We ran MACE-MPA-0 (machine-learned potential) on VNbO4 in P2/c (remark: without LO-TO splitting) and found that its top zone-centre optical mode is 769 cm-1. When InBiO4 in Cmmm is calculated with MACE-MPA-0 (machine-learned potential) (remark: without LO-TO splitting), the top zone-centre optical mode is 595 cm-1. We ran DFT (PBEsol) on TiRuRhIn in F-43m (remark: without LO-TO splitting) and found that its top zone-centre optical mode is 215 cm-1. When In4GaTe4Se in Imm2 is calculated with r2SCAN meta-GGA (remark: without LO-TO splitting), the top zone-centre optical mode is 128 cm-1. We ran SevenNet-l3i5 (machine-learned potential) on Y4CoPd in C2/c (remark: without LO-TO splitting) and found that its top zone-centre optical mode is 171 cm-1. When TaIr4Al5 in P4/mmm is calculated with PET-OMat-S (machine-learned potential) (remark: without LO-TO splitting), the top zone-centre optical mode is 424 cm-1. When PdNi in C2/m is calculated with DFT (PBEsol) (remark: without LO-TO splitting), the top zone-centre optical mode is 265 cm-1. When Ti3MoPt in Cmcm is calculated with EAM (force field) (remark: without LO-TO splitting), the top zone-centre optical mode is 284 cm-1. We ran SevenNet-0 (machine-learned potential) on Zr5Ni2 in C2/c (remark: without LO-TO splitting) and found that its top zone-centre optical mode is 221 cm-1. When CsC2N5 in C2/c is calculated with DFT (PBEsol) (remark: without LO-TO splitting), the top zone-centre optical mode is 2255 cm-1. We ran PET-OMat-S (machine-learned potential) on La2FeCoCGe2 in Cm (remark: without LO-TO splitting) and found that its top zone-centre optical mode is 838 cm-1. When Fe4Ni5 in Immm is calculated with MACE-MPA-0 (machine-learned potential) (remark: without LO-TO splitting), the top zone-centre optical mode is 263 cm-1. When Mo3Cr in P4/mmm is calculated with DFT (PBEsol) (remark: without LO-TO splitting), the top zone-centre optical mode is 271 cm-1. We ran DFT (PBEsol) on Zr2NbIn in P4/mmm (remark: without LO-TO splitting) and found that its top zone-centre optical mode is 199 cm-1. We ran rVV10 on HfZr2S3Se3 in R3 (remark: without LO-TO splitting) and found that its top zone-centre optical mode is 293 cm-1. When MgMn2F6 in R-3 is calculated with MACE-MPA-0 (machine-learned potential) (remark: without LO-TO splitting), the top zone-centre optical mode is 470 cm-1. When RuCo5Ni in R3m is calculated with DFT (PBEsol) (remark: without LO-TO splitting), the top zone-centre optical mode is 284 cm-1. When NiRhF6 in P312 is calculated with MACE-MPA-0 (machine-learned potential) (remark: without LO-TO splitting), the top zone-centre optical mode is 544 cm-1. When Sb6STe8 in Cm is calculated with rVV10 (remark: without LO-TO splitting), the top zone-centre optical mode is 197 cm-1. When Pd5Cu4 in I4/mmm is calculated with DFT (PBEsol) (remark: without LO-TO splitting), the top zone-centre optical mode is 226 cm-1. When MgScCu2 in Fm-3m is calculated with DFT (PBEsol) (remark: without LO-TO splitting), the top zone-centre optical mode is 278 cm-1. When Ba8ZnGa2 in C2/m is calculated with r2SCAN meta-GGA (remark: without LO-TO splitting), the top zone-centre optical mode is 109 cm-1. When ZrNbN in P4/nmm is calculated with DFT (PBEsol) (remark: without LO-TO splitting), the top zone-centre optical mode is 550 cm-1. When Y2ZrSb3 in I4/mmm is calculated with DFT (PBEsol) (remark: without LO-TO splitting), the top zone-centre optical mode is 197 cm-1.